Compound	Symmetry	Theory	Hole mass (harmonic mean over directions) [m_e]
InGa2Al2As5	Cm	PBE	0.102